Calculated properties

LaAlO3 [Cmcm]
functional: DFT (r2SCAN)
remark: without LO-TO splitting
top zone-centre optical mode: 909 cm-1

Al3Hf5N [P6_3/mcm, #193]
functional: DFT (r2SCAN)
remark: has imaginary modes; without LO-TO splitting
top zone-centre optical mode: 579 cm-1

BaErAgSe3 [Cmcm]
functional: r2SCAN+rVV10
remark: without LO-TO splitting
top zone-centre optical mode: 185 cm-1

Cu2CdGeSe2S2 [C2]
functional: DFT (r2SCAN)
remark: without LO-TO splitting
top zone-centre optical mode: 354 cm-1